First-principles data

HSE06 on r2SCAN geometries run on amorphous InGaZnO₄ with a low mass density of 4.75 g cm⁻³, Ga atom (bonded to 4 O; to 5 O without the defect; 3.23 Å from the defect) at two interstitial H from a split H2 (charge 0; as one H on metal and a hydroxyl; the metals nearest to either H are Zn at 1.6 Å, Ga at 2.5 Å, Zn at 2.5 Å, Ga at 3.2 Å and In at 3.7 Å) (remark: such values missed their lab check; a learned potential made the glass) finished: quadrupole coupling C_Q of ⁷¹Ga = -28.8 MHz
LAK on r2SCAN geometries run on In-Ga-Zn oxide (amorphous, 2:1:3 metal atomic ratio), Ga atom (bonded to 4 O; 2.93 Å from the defect) at an O vacancy holding one H (charge +1; as H on metal; the missing O was bonded to 1 Ga and 3 Zn; nearest metals Zn at 1.8 Å, Zn at 2.0 Å, Zn at 2.3 Å, Ga at 2.9 Å and Zn at 3.4 Å) (remark: such values missed their lab check; a learned potential made the glass; the sign means little, as η is near 1) finished: quadrupole coupling C_Q of ⁷¹Ga = -15.8 MHz
r2SCAN with semicore states run on amorphous Ga-Zn oxide (Ga:Zn = 1:1), Ga atom (bonded to 4 O at 1.79 to 1.88 Å), defect-free, quenched sample 7 (remark: such values missed their lab check; a learned potential made the glass) finished: quadrupole coupling C_Q of ⁷¹Ga = -20.4 MHz
HSE06 on r2SCAN geometries run on In-Ga-Zn oxide (amorphous, 3:2:1 metal atomic ratio), Ga atom (bonded to 6 O; 3.74 Å from the defect) at an O vacancy holding one H (charge -1; as H on metal; the missing O was bonded to 2 In, 1 Ga and 1 Zn; nearest metals Ga at 1.9 Å, Zn at 2.1 Å, In at 2.2 Å, In at 2.4 Å and In at 3.6 Å) (remark: such values missed their lab check; a learned potential made the glass; it may ionize in a larger cell; metals trap two of the electrons, and in HSE06 such forms are almost never as stable as charge +1) finished: quadrupole coupling C_Q of ⁷¹Ga = 15.0 MHz
HSE06 on r2SCAN geometries run on amorphous Ga-Zn-O with Ga:Zn = 5:1, Ga atom (bonded to 5 O; 2.75 Å from the defect) at interstitial H (charge +1; as a hydroxyl; nearest metals Ga at 2.4 Å, Zn at 2.5 Å, Zn at 2.5 Å, Ga at 2.6 Å and Ga at 2.8 Å) (remark: such values missed their lab check; a learned potential made the glass) finished: quadrupole coupling C_Q of ⁷¹Ga = 24.0 MHz
HSE06 on r2SCAN geometries run on In-Ga-Zn oxide (amorphous, 1:3:6 metal atomic ratio), Ga atom (bonded to 4 O; 3.55 Å from the defect) at an O vacancy (charge 0; the missing O was bonded to 2 Ga and 1 Zn; nearest metals Ga at 1.5 Å, Ga at 1.6 Å, Zn at 2.4 Å, Ga at 3.3 Å and Zn at 3.5 Å) (remark: such values missed their lab check; a learned potential made the glass) finished: quadrupole coupling C_Q of ⁷¹Ga = 18.2 MHz
LAK on r2SCAN geometries run on amorphous Ga-Zn-O with Ga:Zn = 2:1, Ga atom (bonded to 4 O; 3.72 Å from the defect) at interstitial H (charge +1; as a hydroxyl; nearest metals Ga at 2.2 Å, Ga at 2.4 Å, Ga at 2.6 Å, Ga at 3.1 Å and Zn at 3.3 Å) (remark: such values missed their lab check; a learned potential made the glass) finished: quadrupole coupling C_Q of ⁷¹Ga = 24.4 MHz
HSE06 on r2SCAN geometries run on In-Ga-Zn oxide (amorphous, 2:3:1 metal atomic ratio), Ga atom (bonded to 5 O; 3.90 Å from the defect) at interstitial H (charge -1; as H on metal; nearest metals Ga at 1.6 Å, Ga at 2.3 Å, Ga at 2.5 Å, Ga at 2.7 Å and Ga at 3.0 Å) (remark: such values missed their lab check; a learned potential made the glass; usually not the lowest form at this charge) finished: quadrupole coupling C_Q of ⁷¹Ga = -11.8 MHz
HSE06 on r2SCAN geometries run on In-Ga-Zn oxide (amorphous, 1:1:2 metal atomic ratio), Ga atom (bonded to 4 O; 3.99 Å from the defect) at interstitial H (charge -1; as a hydroxyl; nearest metals Zn at 2.4 Å, Zn at 2.4 Å, Zn at 2.5 Å, Zn at 2.8 Å and In at 2.9 Å) (remark: such values missed their lab check; a learned potential made the glass; it may ionize in a larger cell; metals trap two of the electrons, and in HSE06 such forms are almost never as stable as charge +1; includes a lasting rearrangement of the glass) finished: quadrupole coupling C_Q of ⁷¹Ga = -11.8 MHz
r2SCAN run on Ga₂O₃ in the amorphous phase, Ga atom (bonded to 5 O; 3.53 Å from the defect) at interstitial H (charge +1; as a hydroxyl; nearest metals Ga at 2.5 Å, Ga at 2.5 Å, Ga at 2.7 Å, Ga at 2.9 Å and Ga at 3.1 Å) (remark: such values missed their lab check; a learned potential made the glass) finished: quadrupole coupling C_Q of ⁷¹Ga = 26.1 MHz, field-gradient asymmetry η = 0.04
r2SCAN run on In-Ga-Zn oxide (amorphous, 1:2:1 metal atomic ratio), Ga atom (bonded to 4 O; 3.27 Å from the defect) at interstitial H (charge -1; as a hydroxyl; nearest metals Ga at 2.4 Å, Ga at 2.5 Å, In at 3.1 Å, Ga at 3.3 Å and Ga at 3.3 Å) (remark: such values missed their lab check; a learned potential made the glass; metals trap two of the electrons, and in HSE06 such forms are almost never as stable as charge +1; includes a lasting rearrangement of the glass) finished: quadrupole coupling C_Q of ⁷¹Ga = 19.3 MHz, field-gradient asymmetry η = 0.76
HSE06 on r2SCAN geometries run on amorphous In-Ga-O with In:Ga = 1:5, Ga atom (bonded to 4 O; 2.81 Å from the defect) at interstitial H (charge -1; as H on metal; nearest metals In at 1.8 Å, In at 2.0 Å, Ga at 2.8 Å, Ga at 2.8 Å and In at 3.2 Å) (remark: such values missed their lab check; a learned potential made the glass; usually not the lowest form at this charge; includes a lasting rearrangement of the glass) finished: quadrupole coupling C_Q of ⁷¹Ga = -18.9 MHz
HSE06 on r2SCAN geometries run on amorphous In-Ga-O with In:Ga = 1:2, Ga atom (bonded to 4 O; to 5 O without the defect; 2.30 Å from the defect) at an O vacancy with one H 2.3 Å away (charge -1; as H on metal; the missing O was bonded to 1 In and 3 Ga; the metals nearest to the vacant site are Ga at 1.6 Å, Ga at 1.7 Å, Ga at 2.3 Å, In at 2.7 Å and Ga at 3.3 Å) (remark: such values missed their lab check; a learned potential made the glass; metals trap two of the electrons, and in HSE06 such forms are almost never as stable as charge +1) finished: quadrupole coupling C_Q of ⁷¹Ga = 32.1 MHz
HSE06 on r2SCAN geometries run on In-Ga-Zn oxide (amorphous, 1:4:1 metal atomic ratio), Ga atom (bonded to 4 O; 3.42 Å from the defect) at an O vacancy (charge +2; the missing O was bonded to 3 Ga; nearest metals Ga at 1.6 Å, Ga at 2.3 Å, Ga at 3.0 Å, Ga at 3.2 Å and Ga at 3.3 Å) (remark: such values missed their lab check; a learned potential made the glass; includes a lasting rearrangement of the glass) finished: quadrupole coupling C_Q of ⁷¹Ga = 22.3 MHz
HSE06 on r2SCAN geometries run on amorphous In-Ga oxide (In:Ga = 2:1), Ga atom (bonded to 4 O; 2.73 Å from the defect) at an O vacancy (charge +2; the missing O was bonded to 2 In and 1 Ga; nearest metals Ga at 2.0 Å, In at 2.3 Å, In at 2.5 Å, Ga at 2.7 Å and In at 3.0 Å) (remark: such values missed their lab check; a learned potential made the glass) finished: quadrupole coupling C_Q of ⁷¹Ga = 27.3 MHz